DFT results

LDA gives monoclinic ordered Ag₂Zn₀.₅Cd₀.₅AlTe₄ (space group C2, monoclinic) an electronic density of states near the Fermi level (within about 0.4 eV) of 0.517 states/eV per atom.
HSE06 predicts that Ta3TiMo2Pt2 (space group I4mm) has an electronic density of states near the Fermi level (within about 0.4 eV) of 0.569 states/eV per atom.
HSE06 predicts that the V_Ce⁰ defect in double perovskite Sr₂CeIrO₆ (supercell of 40 atoms) has an electronic density of states near the Fermi level (within about 0.4 eV) of 0.004 states/eV per atom and a net μ_spin per cell of 8 μ_B.
r2SCAN gives the N_O defect (next to 1 Ir) in tetragonal La₂IrO₅ (space group I4̄, tetragonal) (1/20 substitution) an electronic density of states near the Fermi level (within about 0.4 eV) of 0.203 states/eV per atom, a near-E_F spin polarization of -1.74 %, a net μ_spin per cell of 1 μ_B and a maximum site-projected spin moment of 1.162 μ_B.
HISS predicts that the Ir_Co defect in orthorhombic LaCoAl (space group Pbcm, orthorhombic) (1/8 substitution) (remark: doubtful: it relaxed to a cell whose proportions differ from the given one's by over 8%) has an electronic density of states near the Fermi level (within about 0.4 eV) of 0.315 states/eV per atom.
PBEsol gives the Se_P defect (next to 4 In) in tetragonal ordered In₀.₈Al₀.₂P₀.₈Sb₀.₂ (space group I4̄m2, tetragonal) (1/12 substitution) an electronic density of states near the Fermi level (within about 0.4 eV) of 0.190 states/eV per atom.
LDA predicts that the Cd_Sc defect in hexagonal Sc₂SbBi (space group P6₃/mmc, hexagonal) (1/16 substitution) has an electronic density of states near the Fermi level (within about 0.4 eV) of 0.296 states/eV per atom.
WC gives the V_Sb⁰ defect in tetragonal GaGe₂Sb (space group I4̄2d, tetragonal) (supercell of 32 atoms) an electronic density of states near the Fermi level (within about 0.4 eV) of 0.199 states/eV per atom.
SOGGA gives a neutral vanadium-on-W antisite defect (site 2 of 2) in monoclinic WVS₂Se₂ (space group Pm, monoclinic) (supercell of 24 atoms) an electronic density of states near the Fermi level (within about 0.4 eV) of 0.446 states/eV per atom, a near-E_F spin polarization of -11.42 %, a net μ_spin per cell of 3.16 μ_B and a maximum site-projected spin moment of 0.727 μ_B.
HSE06 predicts that tetragonal AuSnSb₂ (space group I4̄2d, tetragonal) has an electronic density of states near the Fermi level (within about 0.4 eV) of 0.401 states/eV per atom.
rev-vdW-DF2 gives Rh3Bi2S2 (space group R-3m) an electronic density of states near the Fermi level (within about 0.4 eV) of 0.521 states/eV per atom.
r²SCAN+SOC gives tetragonal Cu₅SnAs (space group P4/mmm, tetragonal) an electronic density of states near the Fermi level (within about 0.4 eV) of 0.262 states/eV per atom.
HSE06 gives tetragonal BaMnNiP₂ (space group I4̄m2, tetragonal) an electronic density of states near the Fermi level (within about 0.4 eV) of 0.313 states/eV per atom.
EV93 predicts that the Zn_Pd defect (site 3 of 4) in tetragonal Cr₂MnPd₉ (space group P4/mmm, tetragonal) (1/36 substitution) has an electronic density of states near the Fermi level (within about 0.4 eV) of 1.168 states/eV per atom, a near-E_F spin polarization of 39.86 % and a maximum site-projected spin moment of 3.999 μ_B.
r²SCAN+rVV10 predicts that the Si_Co⁰ defect (12-fold site) in hexagonal Co₆ZrSi₄ (space group P6̄m2, hexagonal) (supercell of 33 atoms) has an electronic density of states near the Fermi level (within about 0.4 eV) of 0.568 states/eV per atom.
r²SCAN+SOC predicts that the Li_Ag defect in tetragonal Ca₂AgAl₇ (space group P4̄m2, tetragonal) (1/4 substitution) has an electronic density of states near the Fermi level (within about 0.4 eV) of 0.241 states/eV per atom.